With r²SCAN+rVV10, we obtain for a germanium adatom on osmium (0001) a d_min(adatom–Os) at the saddle point of the lowest-energy hopping path of 2.48 Å, a z_TS − z_top(clean) for the lowest-barrier hop of 2.03 Å, a q_Bader at the saddle point of the easiest hop of 0.28 e and an unsigned Hirshfeld spin moment of the adatom in the transition state for the easiest hop of 0.00 Bohr magnetons.